Relaxed structures from a DFT study of a neutral In atom on Si's site in Br-covered Si(001)-2×1

They can include metastable forms and reference structures, such as a clean host or a free molecule. Learned potentials proposed many of the starting structures, and made any amorphous part.

A slab (Br16H32InSi223, net moment 1 μB), relaxed in r2SCAN+rVV10 with the first 64 atoms held:
272
Lattice="15.3748 0 0 0 15.3748 0 0 0 32.5" pbc="T T F"
H 1.133 1.922 6
H 2.711 1.922 6
H 4.977 1.922 6
H 6.554 1.922 6
H 8.82 1.922 6
H 10.398 1.922 6
H 12.664 1.922 6
H 14.242 1.922 6
H 1.133 5.766 6
H 2.711 5.766 6
H 4.977 5.766 6
H 6.554 5.766 6
H 8.82 5.766 6
H 10.398 5.766 6
H 12.664 5.766 6
H 14.242 5.766 6
H 1.133 9.609 6
H 2.711 9.609 6
H 4.977 9.609 6
H 6.554 9.609 6
H 8.82 9.609 6
H 10.398 9.609 6
H 12.664 9.609 6
H 14.242 9.609 6
H 1.133 13.453 6
H 2.711 13.453 6
H 4.977 13.453 6
H 6.554 13.453 6
H 8.82 13.453 6
H 10.398 13.453 6
H 12.664 13.453 6
H 14.242 13.453 6
Si 0 1.922 6.968
Si 3.844 1.922 6.968
Si 7.687 1.922 6.968
Si 11.531 1.922 6.968
Si 0 5.766 6.968
Si 3.844 5.766 6.968
Si 7.687 5.766 6.968
Si 11.531 5.766 6.968
Si 0 9.609 6.968
Si 3.844 9.609 6.968
Si 7.687 9.609 6.968
Si 11.531 9.609 6.968
Si 0 13.453 6.968
Si 3.844 13.453 6.968
Si 7.687 13.453 6.968
Si 11.531 13.453 6.968
Si 0 0 8.327
Si 3.844 0 8.327
Si 7.687 0 8.327
Si 11.531 0 8.327
Si 0 3.844 8.327
Si 3.844 3.844 8.327
Si 7.687 3.844 8.327
Si 11.531 3.844 8.327
Si 0 7.687 8.327
Si 3.844 7.687 8.327
Si 7.687 7.687 8.327
Si 11.531 7.687 8.327
Si 0 11.531 8.327
Si 3.844 11.531 8.327
Si 7.687 11.531 8.327
Si 11.531 11.531 8.327
Si 1.922 0 9.682
Si 5.766 0 9.687
Si 9.609 0 9.681
Si 13.453 0 9.687
Si 1.922 3.843 9.682
Si 5.766 3.844 9.687
Si 9.609 3.844 9.681
Si 13.453 3.844 9.687
Si 1.922 7.687 9.682
Si 5.766 7.687 9.687
Si 9.609 7.687 9.681
Si 13.453 7.688 9.687
Si 1.922 11.531 9.682
Si 5.766 11.531 9.687
Si 9.609 11.531 9.681
Si 13.453 11.531 9.687
Si 1.922 1.921 11.038
Si 5.767 1.922 11.048
Si 9.609 1.922 11.037
Si 13.453 1.922 11.047
Si 1.922 5.765 11.038
Si 5.766 5.765 11.048
Si 9.609 5.766 11.037
Si 13.453 5.766 11.048
Si 1.922 9.609 11.038
Si 5.766 9.609 11.048
Si 9.609 9.609 11.037
Si 13.453 9.609 11.048
Si 1.921 13.453 11.038
Si 5.766 13.453 11.048
Si 9.609 13.453 11.037
Si 13.453 13.453 11.047
Si 0.005 1.922 12.401
Si 3.839 1.922 12.401
Si 7.695 1.922 12.402
Si 11.525 1.923 12.4
Si 0.006 5.765 12.401
Si 3.838 5.766 12.402
Si 7.694 5.765 12.402
Si 11.525 5.766 12.401
Si 0.005 9.609 12.401
Si 3.838 9.61 12.401
Si 7.694 9.609 12.402
Si 11.525 9.61 12.401
Si 0.004 13.452 12.401
Si 3.838 13.453 12.401
Si 7.695 13.453 12.402
Si 11.525 13.453 12.4
Si 0.006 0 13.759
Si 3.837 0 13.76
Si 7.7 0 13.762
Si 11.522 0 13.757
Si 0.008 3.844 13.761
Si 3.834 3.843 13.761
Si 7.699 3.843 13.761
Si 11.522 3.844 13.76
Si 0.008 7.687 13.76
Si 3.834 7.688 13.76
Si 7.699 7.687 13.761
Si 11.522 7.688 13.76
Si 0.008 11.531 13.761
Si 3.834 11.532 13.76
Si 7.699 11.531 13.761
Si 11.522 11.532 13.76
Si 1.921 0 15.133
Si 5.769 0 15.101
Si 9.614 0 15.139
Si 13.449 0 15.1
Si 1.921 3.844 15.139
Si 5.767 3.844 15.098
Si 9.611 3.845 15.141
Si 13.451 3.845 15.1
Si 1.921 7.688 15.138
Si 5.766 7.687 15.098
Si 9.611 7.688 15.141
Si 13.451 7.688 15.1
Si 1.921 11.532 15.138
Si 5.766 11.531 15.098
Si 9.611 11.531 15.141
Si 13.451 11.531 15.101
Si 5.766 5.765 16.449
Si 5.766 9.61 16.449
Si 1.919 1.919 16.502
Si 5.769 1.923 16.452
Si 9.615 1.921 16.508
Si 13.45 1.922 16.451
Si 1.919 5.766 16.505
Si 9.613 5.766 16.51
Si 13.45 5.766 16.451
Si 1.919 9.609 16.505
Si 9.613 9.609 16.51
Si 13.45 9.609 16.452
Si 1.919 13.457 16.501
Si 5.769 13.452 16.452
Si 9.616 13.454 16.508
Si 13.45 13.453 16.451
Si 3.871 1.919 17.831
Si 7.665 1.922 17.837
Si 11.562 1.928 17.846
Si 15.343 1.918 17.833
Si 3.872 5.766 17.833
Si 7.659 5.766 17.835
Si 11.562 5.768 17.846
Si 15.342 5.766 17.837
Si 3.872 9.61 17.833
Si 7.658 9.609 17.835
Si 11.562 9.606 17.846
Si 15.342 9.61 17.836
Si 11.562 13.448 17.847
Si 3.871 13.456 17.831
Si 7.665 13.454 17.837
Si 15.344 13.459 17.833
Si 3.886 0 19.194
Si 7.646 0 19.2
Si 11.579 0 19.199
Si 15.328 0.001 19.199
Si 3.88 3.841 19.187
Si 7.656 3.845 19.197
Si 15.329 3.839 19.189
Si 11.578 3.851 19.211
Si 3.884 7.688 19.193
Si 7.644 7.688 19.196
Si 11.574 7.687 19.212
Si 15.325 7.688 19.195
Si 3.881 11.534 19.187
Si 7.657 11.53 19.196
Si 11.579 11.524 19.211
Si 15.33 11.538 19.188
Si 1.922 0.001 20.463
Si 9.613 0 20.465
Si 1.915 3.843 20.457
Si 9.613 3.864 20.483
Si 1.916 7.688 20.458
Si 9.602 7.686 20.473
Si 1.915 11.533 20.457
Si 9.613 11.511 20.483
Si 5.764 0.001 20.642
Si 5.766 3.83 20.618
Si 5.764 7.688 20.634
Si 5.767 11.547 20.617
Si 13.467 11.531 20.65
Si 13.452 0.001 20.653
Si 13.466 3.847 20.651
Si 13.457 7.688 20.656
Si 1.921 1.924 21.788
Si 9.615 1.927 21.792
Si 1.907 5.765 21.783
Si 9.595 5.787 21.834
Si 1.909 9.611 21.783
Si 9.601 9.586 21.832
Si 9.616 13.448 21.792
Si 1.922 13.452 21.788
Si 5.761 1.924 22.037
Si 13.452 1.925 22.045
Si 5.762 5.746 22.008
Si 13.467 5.765 22.049
Si 5.763 9.629 22.008
Si 13.47 9.614 22.048
Si 5.761 13.452 22.037
Si 13.453 13.453 22.044
Si 3.753 5.745 23.234
Si 3.754 9.632 23.235
Si 0.098 1.922 23.28
Si 3.745 1.926 23.281
Si 7.782 1.916 23.267
Si 11.434 1.932 23.292
Si 7.737 5.743 23.276
Si 0.107 5.783 23.31
Si 11.456 5.79 23.292
Si 0.109 9.593 23.31
Si 7.743 9.639 23.271
Si 11.46 9.591 23.29
Si 11.435 13.447 23.292
Si 0.098 13.454 23.28
Si 3.746 13.451 23.281
Si 7.783 13.46 23.267
Si 3.222 7.688 24.421
Si 0.718 0.001 24.49
Si 3.131 0.001 24.488
Si 8.41 0.001 24.496
Si 10.821 0.002 24.496
Si 0.713 3.845 24.49
Si 8.402 3.839 24.492
Si 3.125 3.851 24.49
Si 10.816 3.866 24.496
Si 0.816 7.688 24.531
Si 0.714 11.532 24.491
Si 3.126 11.526 24.49
Si 8.405 11.539 24.494
Si 10.818 11.514 24.496
Si 11.038 7.693 24.601
In 8.452 7.686 24.948
Br 4.22 7.688 26.402
Br 12.311 7.689 26.428
Br 3.868 0.001 26.582
Br 7.669 0 26.585
Br 11.553 0.001 26.591
Br 15.366 0 26.588
Br 7.647 3.839 26.575
Br 15.319 3.848 26.574
Br 3.841 3.871 26.59
Br 11.493 3.879 26.61
Br 3.842 11.507 26.591
Br 7.648 11.538 26.575
Br 11.495 11.496 26.61
Br 15.32 11.527 26.574
Br 0.434 7.688 26.721
Br 7.807 7.693 27.346

A slab (Br16H32InSi223, net moment 1 μB), relaxed in r2SCAN+rVV10 with the first 64 atoms held:
272
Lattice="15.3748 0 0 0 15.3748 0 0 0 32.5" pbc="T T F"
H 1.133 1.922 6
H 2.711 1.922 6
H 4.977 1.922 6
H 6.554 1.922 6
H 8.82 1.922 6
H 10.398 1.922 6
H 12.664 1.922 6
H 14.242 1.922 6
H 1.133 5.766 6
H 2.711 5.766 6
H 4.977 5.766 6
H 6.554 5.766 6
H 8.82 5.766 6
H 10.398 5.766 6
H 12.664 5.766 6
H 14.242 5.766 6
H 1.133 9.609 6
H 2.711 9.609 6
H 4.977 9.609 6
H 6.554 9.609 6
H 8.82 9.609 6
H 10.398 9.609 6
H 12.664 9.609 6
H 14.242 9.609 6
H 1.133 13.453 6
H 2.711 13.453 6
H 4.977 13.453 6
H 6.554 13.453 6
H 8.82 13.453 6
H 10.398 13.453 6
H 12.664 13.453 6
H 14.242 13.453 6
Si 0 1.922 6.968
Si 3.844 1.922 6.968
Si 7.687 1.922 6.968
Si 11.531 1.922 6.968
Si 0 5.766 6.968
Si 3.844 5.766 6.968
Si 7.687 5.766 6.968
Si 11.531 5.766 6.968
Si 0 9.609 6.968
Si 3.844 9.609 6.968
Si 7.687 9.609 6.968
Si 11.531 9.609 6.968
Si 0 13.453 6.968
Si 3.844 13.453 6.968
Si 7.687 13.453 6.968
Si 11.531 13.453 6.968
Si 0 0 8.327
Si 3.844 0 8.327
Si 7.687 0 8.327
Si 11.531 0 8.327
Si 0 3.844 8.327
Si 3.844 3.844 8.327
Si 7.687 3.844 8.327
Si 11.531 3.844 8.327
Si 0 7.687 8.327
Si 3.844 7.687 8.327
Si 7.687 7.687 8.327
Si 11.531 7.687 8.327
Si 0 11.531 8.327
Si 3.844 11.531 8.327
Si 7.687 11.531 8.327
Si 11.531 11.531 8.327
Si 1.922 0 9.681
Si 5.766 0 9.687
Si 9.609 0 9.681
Si 13.453 0.001 9.686
Si 1.922 3.843 9.682
Si 5.766 3.844 9.688
Si 9.609 3.844 9.682
Si 13.453 3.844 9.687
Si 1.922 7.688 9.682
Si 5.766 7.687 9.688
Si 9.609 7.688 9.681
Si 13.453 7.688 9.687
Si 1.922 11.531 9.681
Si 5.766 11.531 9.687
Si 9.609 11.531 9.681
Si 13.453 11.531 9.686
Si 1.922 1.921 11.038
Si 5.766 1.922 11.049
Si 9.609 1.922 11.038
Si 13.453 1.922 11.048
Si 1.923 5.766 11.037
Si 5.766 5.765 11.049
Si 9.609 5.766 11.037
Si 13.452 5.766 11.048
Si 1.922 9.61 11.038
Si 5.766 9.609 11.049
Si 9.609 9.609 11.037
Si 13.453 9.61 11.048
Si 1.924 13.453 11.035
Si 5.766 13.453 11.048
Si 9.608 13.453 11.036
Si 13.451 13.453 11.045
Si 0.006 1.92 12.402
Si 3.838 1.922 12.403
Si 7.694 1.921 12.403
Si 11.524 1.922 12.401
Si 0.006 5.765 12.4
Si 3.838 5.766 12.402
Si 7.694 5.765 12.403
Si 11.524 5.766 12.401
Si 0.006 9.61 12.402
Si 3.838 9.61 12.403
Si 7.694 9.609 12.403
Si 11.524 9.61 12.401
Si 0.006 13.453 12.393
Si 3.839 13.453 12.402
Si 7.694 13.453 12.402
Si 11.522 13.453 12.399
Si 3.836 -0.001 13.762
Si 7.698 -0.001 13.763
Si 11.519 -0.001 13.758
Si 0.009 3.844 13.759
Si 3.834 3.844 13.762
Si 7.698 3.844 13.762
Si 11.52 3.844 13.76
Si 0.009 7.687 13.759
Si 3.835 7.688 13.762
Si 7.698 7.687 13.762
Si 11.52 7.688 13.76
Si 0.009 11.537 13.756
Si 3.837 11.532 13.762
Si 7.698 11.532 13.762
Si 11.519 11.533 13.758
Si 0.009 15.368 13.756
Si 5.768 -0.001 15.103
Si 9.61 0 15.143
Si 1.92 3.844 15.138
Si 5.766 3.844 15.101
Si 9.61 3.845 15.142
Si 13.452 3.844 15.097
Si 1.92 7.688 15.138
Si 5.766 7.687 15.101
Si 9.61 7.687 15.143
Si 13.452 7.687 15.097
Si 1.921 11.537 15.136
Si 5.768 11.532 15.103
Si 9.61 11.531 15.143
Si 13.452 11.537 15.093
Si 1.921 15.369 15.136
Si 13.452 15.368 15.092
Si 13.453 1.915 16.437
Si 13.449 5.766 16.449
Si 13.452 9.616 16.439
Si 1.914 1.916 16.498
Si 5.767 1.922 16.453
Si 9.611 1.922 16.51
Si 1.919 5.766 16.507
Si 5.766 5.766 16.453
Si 9.611 5.766 16.512
Si 1.914 9.616 16.498
Si 5.767 9.608 16.453
Si 9.611 9.609 16.511
Si 1.93 13.453 16.512
Si 5.771 13.453 16.458
Si 9.613 13.453 16.512
Si 13.45 13.453 16.452
Si 3.863 1.915 17.824
Si 7.66 1.928 17.843
Si 11.571 1.919 17.829
Si 15.337 1.919 17.83
Si 3.871 5.766 17.836
Si 7.658 5.766 17.841
Si 11.563 5.766 17.845
Si 15.34 5.767 17.835
Si 3.863 9.618 17.824
Si 7.66 9.603 17.844
Si 11.569 9.611 17.832
Si 15.337 9.614 17.83
Si 7.664 13.453 17.847
Si 11.561 13.452 17.849
Si 15.346 13.453 17.832
Si 3.883 13.453 17.852
Si 3.896 0.008 19.205
Si 7.652 0.006 19.203
Si 11.58 0.007 19.201
Si 3.872 3.831 19.179
Si 7.648 3.848 19.207
Si 11.582 3.833 19.192
Si 15.317 3.839 19.189
Si 3.871 7.702 19.18
Si 7.647 7.683 19.209
Si 11.578 7.696 19.196
Si 15.316 7.694 19.189
Si 3.896 11.524 19.206
Si 7.652 11.526 19.204
Si 11.578 11.523 19.204
Si 15.333 11.534 19.192
Si 15.334 15.373 19.191
Si 1.923 0.001 20.462
Si 9.615 0.015 20.476
Si 1.904 3.841 20.451
Si 9.627 3.853 20.462
Si 1.903 7.692 20.451
Si 9.622 7.673 20.469
Si 1.922 11.531 20.462
Si 9.614 11.512 20.479
Si 13.462 0 20.644
Si 5.743 3.839 20.619
Si 5.742 7.696 20.62
Si 13.462 11.532 20.645
Si 5.78 0.014 20.656
Si 13.452 3.851 20.655
Si 13.451 7.683 20.655
Si 5.781 11.519 20.657
Si 1.919 1.924 21.785
Si 9.62 1.944 21.811
Si 1.835 5.767 21.769
Si 9.64 5.758 21.789
Si 1.918 9.608 21.786
Si 9.617 9.583 21.816
Si 1.928 13.454 21.789
Si 9.624 13.452 21.782
Si 13.473 1.921 22.036
Si 5.624 5.767 21.963
Si 13.47 9.612 22.039
Si 5.763 13.455 22.036
Si 13.46 13.454 22.039
Si 5.782 1.943 22.056
Si 13.449 5.768 22.07
Si 5.785 9.591 22.06
Si 3.662 5.767 23.201
Si 0.105 1.928 23.293
Si 3.751 1.92 23.265
Si 7.805 1.942 23.319
Si 11.464 1.918 23.282
Si 0.075 5.767 23.32
Si 11.432 5.769 23.285
Si 0.105 9.604 23.294
Si 3.751 9.614 23.264
Si 7.805 9.594 23.33
Si 11.461 9.614 23.284
Si 0.103 13.454 23.277
Si 3.751 13.454 23.286
Si 7.789 13.457 23.252
Si 11.444 13.453 23.283
In 7.652 5.778 23.441
Si 0.718 -0.001 24.489
Si 3.13 0.006 24.49
Si 10.829 0.002 24.498
Si 0.744 3.842 24.515
Si 10.922 3.83 24.538
Si 3.151 3.852 24.451
Si 0.747 7.691 24.517
Si 3.153 7.682 24.451
Si 10.907 7.706 24.542
Si 0.718 11.533 24.49
Si 3.13 11.527 24.49
Si 10.826 11.532 24.499
Si 8.417 11.556 24.491
Si 8.421 15.361 24.489
Si 8.544 3.711 24.735
Si 8.528 7.821 24.757
Br 4.046 3.869 26.487
Br 4.058 7.665 26.483
Br 3.851 0.017 26.591
Br 11.532 0.003 26.604
Br 11.836 3.843 26.561
Br 11.84 7.681 26.558
Br 3.849 11.515 26.593
Br 11.529 11.525 26.605
Br 15.343 11.538 26.581
Br 7.649 11.604 26.571
Br 7.652 15.329 26.57
Br 15.344 15.371 26.581
Br 0.147 3.833 26.655
Br 0.153 7.7 26.658
Br 7.959 3.625 26.873
Br 7.971 7.943 26.901

A slab (Br16H32InSi223, net moment 1 μB), relaxed in r2SCAN+rVV10 with the first 64 atoms held:
272
Lattice="15.3748 0 0 0 15.3748 0 0 0 32.5" pbc="T T F"
H 1.133 1.922 6
H 2.711 1.922 6
H 4.977 1.922 6
H 6.554 1.922 6
H 8.82 1.922 6
H 10.398 1.922 6
H 12.664 1.922 6
H 14.242 1.922 6
H 1.133 5.766 6
H 2.711 5.766 6
H 4.977 5.766 6
H 6.554 5.766 6
H 8.82 5.766 6
H 10.398 5.766 6
H 12.664 5.766 6
H 14.242 5.766 6
H 1.133 9.609 6
H 2.711 9.609 6
H 4.977 9.609 6
H 6.554 9.609 6
H 8.82 9.609 6
H 10.398 9.609 6
H 12.664 9.609 6
H 14.242 9.609 6
H 1.133 13.453 6
H 2.711 13.453 6
H 4.977 13.453 6
H 6.554 13.453 6
H 8.82 13.453 6
H 10.398 13.453 6
H 12.664 13.453 6
H 14.242 13.453 6
Si 0 1.922 6.968
Si 3.844 1.922 6.968
Si 7.687 1.922 6.968
Si 11.531 1.922 6.968
Si 0 5.766 6.968
Si 3.844 5.766 6.968
Si 7.687 5.766 6.968
Si 11.531 5.766 6.968
Si 0 9.609 6.968
Si 3.844 9.609 6.968
Si 7.687 9.609 6.968
Si 11.531 9.609 6.968
Si 0 13.453 6.968
Si 3.844 13.453 6.968
Si 7.687 13.453 6.968
Si 11.531 13.453 6.968
Si 0 0 8.327
Si 3.844 0 8.327
Si 7.687 0 8.327
Si 11.531 0 8.327
Si 0 3.844 8.327
Si 3.844 3.844 8.327
Si 7.687 3.844 8.327
Si 11.531 3.844 8.327
Si 0 7.687 8.327
Si 3.844 7.687 8.327
Si 7.687 7.687 8.327
Si 11.531 7.687 8.327
Si 0 11.531 8.327
Si 3.844 11.531 8.327
Si 7.687 11.531 8.327
Si 11.531 11.531 8.327
Si 1.922 0 9.682
Si 5.766 0 9.687
Si 9.609 0 9.682
Si 13.453 0.002 9.685
Si 1.922 3.843 9.682
Si 5.766 3.844 9.687
Si 9.609 3.844 9.682
Si 13.453 3.844 9.687
Si 1.922 7.688 9.682
Si 5.766 7.687 9.687
Si 9.609 7.688 9.682
Si 13.453 7.688 9.687
Si 1.922 11.531 9.682
Si 5.766 11.531 9.687
Si 9.609 11.531 9.682
Si 13.453 11.529 9.685
Si 1.922 1.921 11.039
Si 5.766 1.922 11.049
Si 9.609 1.921 11.039
Si 13.453 1.922 11.048
Si 1.922 5.766 11.038
Si 5.766 5.766 11.049
Si 9.61 5.766 11.038
Si 13.453 5.766 11.046
Si 1.922 9.61 11.039
Si 5.766 9.609 11.049
Si 9.609 9.61 11.039
Si 13.453 9.609 11.048
Si 1.922 13.453 11.038
Si 5.766 13.453 11.047
Si 9.609 13.453 11.038
Si 13.453 13.453 11.04
Si 0.006 1.921 12.402
Si 3.838 1.922 12.403
Si 7.693 1.921 12.403
Si 11.526 1.922 12.402
Si 0.005 5.765 12.4
Si 3.837 5.766 12.402
Si 7.694 5.765 12.402
Si 11.526 5.766 12.4
Si 0.005 9.609 12.402
Si 3.838 9.61 12.403
Si 7.693 9.609 12.403
Si 11.525 9.61 12.402
Si 0.002 13.453 12.395
Si 3.839 13.453 12.401
Si 7.692 13.453 12.401
Si 11.53 13.453 12.395
Si 3.835 -0.001 13.762
Si 7.696 -0.001 13.762
Si 0.007 3.844 13.76
Si 3.833 3.844 13.762
Si 7.698 3.843 13.762
Si 11.524 3.845 13.76
Si 0.007 7.686 13.76
Si 3.833 7.688 13.762
Si 7.698 7.687 13.762
Si 11.524 7.687 13.76
Si 0.004 11.535 13.757
Si 3.835 11.533 13.762
Si 7.696 11.532 13.762
Si 11.527 11.535 13.757
Si 0.004 15.371 13.757
Si 11.527 15.371 13.757
Si 13.453 0.001 15.104
Si 1.919 3.844 15.138
Si 5.766 3.844 15.099
Si 9.613 3.843 15.138
Si 13.453 3.845 15.103
Si 1.919 7.688 15.138
Si 5.765 7.687 15.099
Si 9.612 7.687 15.138
Si 13.453 7.686 15.103
Si 1.916 11.54 15.132
Si 5.765 11.533 15.105
Si 9.614 11.538 15.133
Si 13.453 11.53 15.104
Si 1.917 15.368 15.133
Si 5.766 15.373 15.105
Si 9.615 15.366 15.132
Si 1.908 1.914 16.494
Si 5.766 1.924 16.455
Si 9.624 1.912 16.493
Si 13.453 1.924 16.456
Si 1.918 5.766 16.508
Si 5.766 5.766 16.453
Si 9.613 5.765 16.508
Si 13.453 5.766 16.457
Si 1.907 9.619 16.493
Si 5.765 9.607 16.455
Si 9.623 9.617 16.494
Si 13.453 9.607 16.456
Si 1.924 13.454 16.512
Si 5.766 13.453 16.465
Si 9.607 13.452 16.512
Si 13.453 13.453 16.454
Si 3.854 1.912 17.819
Si 7.679 1.908 17.817
Si 11.562 1.925 17.843
Si 15.345 1.926 17.844
Si 3.87 5.767 17.835
Si 7.661 5.764 17.835
Si 11.561 5.765 17.846
Si 15.345 5.766 17.846
Si 3.852 9.623 17.817
Si 7.677 9.619 17.819
Si 11.561 9.605 17.844
Si 15.344 9.607 17.843
Si 11.558 13.452 17.84
Si 15.348 13.454 17.84
Si 3.873 13.454 17.854
Si 7.658 13.452 17.853
Si 3.885 0.011 19.212
Si 7.646 0.008 19.211
Si 11.573 -0.001 19.198
Si 15.333 0.001 19.198
Si 3.863 3.829 19.18
Si 7.669 3.825 19.178
Si 11.572 3.845 19.21
Si 15.334 3.847 19.21
Si 3.862 7.706 19.178
Si 7.668 7.702 19.18
Si 11.572 7.684 19.21
Si 15.334 7.686 19.21
Si 3.885 11.523 19.211
Si 7.646 11.521 19.211
Si 11.573 11.53 19.198
Si 15.333 11.532 19.198
Si 1.918 0.01 20.477
Si 9.614 0.006 20.476
Si 5.768 3.746 20.536
Si 1.919 3.858 20.491
Si 9.613 3.854 20.49
Si 1.918 7.678 20.49
Si 9.612 7.673 20.491
Si 5.764 7.785 20.536
Si 1.917 11.525 20.476
Si 9.613 11.521 20.477
Si 13.453 11.537 20.639
Si 13.453 15.369 20.639
Si 5.766 0.007 20.661
Si 13.453 3.846 20.656
Si 13.453 7.685 20.656
Si 5.765 11.524 20.66
Si 1.914 1.933 21.811
Si 9.618 1.929 21.81
Si 1.887 5.768 21.848
Si 9.645 5.763 21.848
Si 1.913 9.603 21.81
Si 9.617 9.599 21.811
Si 1.921 13.455 21.792
Si 9.611 13.451 21.792
Si 13.454 1.909 22.029
Si 13.452 9.622 22.029
Si 13.453 13.453 22.039
Si 5.767 1.937 22.073
Si 13.453 5.766 22.059
Si 5.764 9.594 22.072
Si 5.766 13.453 22.051
In 5.766 5.765 22.166
Si 0.075 1.916 23.29
Si 7.8 1.948 23.308
Si 11.457 1.913 23.289
Si 3.733 1.952 23.308
Si 0.059 5.767 23.32
Si 11.472 5.765 23.32
Si 0.074 9.618 23.289
Si 3.731 9.583 23.308
Si 7.798 9.579 23.307
Si 11.456 9.616 23.29
Si 0.095 13.454 23.282
Si 3.745 13.455 23.281
Si 7.786 13.451 23.281
Si 11.436 13.452 23.282
Si 3.605 5.77 23.43
Si 7.926 5.761 23.43
Si 3.127 0.006 24.492
Si 8.406 0.001 24.492
Si 0.639 3.824 24.539
Si 10.895 3.821 24.539
Si 0.636 7.71 24.539
Si 10.892 7.707 24.539
Si 0.711 11.535 24.494
Si 3.125 11.53 24.492
Si 8.404 11.526 24.492
Si 10.819 11.533 24.495
Si 0.712 15.373 24.495
Si 10.82 15.371 24.494
Si 3.034 3.825 24.58
Si 8.501 3.819 24.582
Si 3.03 7.712 24.582
Si 8.497 7.707 24.58
Br 11.63 3.83 26.633
Br 15.283 3.833 26.634
Br 11.623 7.698 26.634
Br 15.276 7.702 26.633
Br 3.859 11.545 26.588
Br 7.671 11.542 26.587
Br 11.546 11.536 26.593
Br 15.358 11.539 26.592
Br 3.86 15.364 26.587
Br 7.672 15.361 26.587
Br 11.548 15.367 26.592
Br 15.36 15.37 26.593
Br 3.798 3.808 26.665
Br 7.738 3.804 26.667
Br 3.793 7.728 26.667
Br 7.733 7.724 26.665
